1. tetragonal KNaTl$_{2}$Si$_{2}$ in P4mm: HSE06 calculated E$_{gap}$ 0.00 eV
2. tetragonal Sr$_{2}$Zn$_{2}$OSe$_{2}$F$_{2}$ in I4/mmm, in the unit cell of Ba$_{2}$Zn$_{2}$OSe$_{2}$F$_{2}$: sX-LDA calculated E$_{gap}$ 2.91 eV